DFT results

SiO2/Si3N4, Si atom (bonded to 3 O at 1.65 to 1.68 Å and 1 Si at 2.38 Å; 1.3 Å from the defect's centre; 1.5 Å into the amorphous SiO2 from the interface) at an O vacancy (charge -1; spin moment 1 μB; 0.4 Å into the amorphous SiO2 from the interface) in a stack / PBEsol ΔSCF on HSE06 geometries (remark: atoms' shifts narrowly missed their lab check; one small model of the interface; the carrier is trapped on other atoms nearby; the frozen core made Si's shifts 12% too large in test molecules; includes this model's interface dipole) / initial-state contribution to the Si 2p core-level shift relative to the mean line position inside defect-free amorphous Si3N4: 0.10 eV / final-state contribution to the Si 2p core-level shift relative to the mean line inside defect-free amorphous Si3N4: 0.22 eV
SiO2 on 4H-SiC(11-20), Si atom (bonded to 4 C at 1.87 to 1.93 Å; 3.0 Å from the defect's centre; 3.8 Å into the 4H-SiC from the interface) at a Si vacancy (charge +1; spin moment 1 μB; 2.2 Å into the 4H-SiC from the interface) in a stack / PBEsol ΔSCF on HSE06 geometries (remark: atoms' shifts narrowly missed their lab check; one small model of the interface; includes a wider rearrangement of the stack; atoms move off their sites; the frozen core made Si's shifts 12% too large in test molecules) / ΔE_init(Si 2p) relative to the mean binding energy inside defect-free 4H-SiC: 0.46 eV / final-state contribution to the Si 2p core-level shift relative to the mean line inside defect-free 4H-SiC: -0.03 eV